Simulation summary

PBEsol gives the (11-20) surface of trigonal PbSiGe2 in P3m1, No. 156 (4.1 Å thick) an E_surf of 0.63 J m-2.
LDA (VWN) predicts that a freestanding sheet of rhombohedral BN (layer count 4) has an average electron effective mass of 0.49 m0.
rVV10 predicts that the (110) surface of CsCl-type RhMg (6.6 Å thick) has a density of states N(E) averaged over approximately EF ± 0.2 eV of 0.927 states/eV per atom.
PBEsol predicts that the (110) surface of orthorhombic NiIrSi2 in Pmm2, No. 25 (4.5 Å thick) has an E_surf of 1.41 J m-2.
LDA predicts that substitutional C on the N site (site 1 of 2) in beta-NaFeO2-type MgSiN2 (substitution level 1/16) has a computed maximum gap around the Fermi energy of 3.304 eV and a computed energy gap between occupied and unoccupied states of 0.208 eV. Experiment gives undoped MgSiN2 (Pna21) a band gap of 5.6 eV (X-ray emission and absorption).
SevenNet-0 (machine-learned potential) gives TiSi in Fm-3m a formation enthalpy of -0.48 eV/atom. When TiSi (Pnma) is measured, the formation enthalpy is -39.2 kcal/mol (298 K).
PBEsol gives monoclinic CoFe4 in C2/m, No. 12 (remark: doubtful) a length of lattice vector a of 8.014 Å, a cell length b of 2.416 Å, a unit-cell parameter c of 5.921 Å, a ρ_calc of 9.392 g/cm3, an average nearest-neighbor distance ⟨dNN⟩ of 2.404 Å and an angle β between the conventional lattice vectors a and c of 119.4 °.
PBE gives the (001) surface of orthorhombic MoTa2Si6 in C222, No. 21 (13.1 Å thick) (remark: doubtful: it includes the strain energy of another functional's geometry) an E_surf of 2.29 J m-2.
LDA gives Ni6InAs in P4/mmm a density of states N(E) averaged over approximately EF ± 0.4 eV of 0.696 states/eV per atom.
r²SCAN+D3(BJ) predicts that rhombohedral InTe in R3m, No. 160 (remark: doubtful: it includes the strain energy of another functional's geometry) has a formation enthalpy of -0.45 eV/atom. As measured, InTe (I4/mcm) has a formation enthalpy of -17.2 kcal/mol, or -0.373 eV/atom (298 K).
r²SCAN+D3(BJ)-ATM gives the (100) surface of theta-Al2O3 (11.6 Å thick) an E_surf of 0.95 J m-2. As measured, Al2O3 (phase not stated) has a mean surface energy of 0.905 J/m² (face).
PBEsol gives a neutral Co vacancy in tetragonal ZrCo2Si2 in I4/mmm, No. 139 (25-site supercell, all Δμ = 0 relative to the elemental phases) a defect formation energy of 1.59 eV.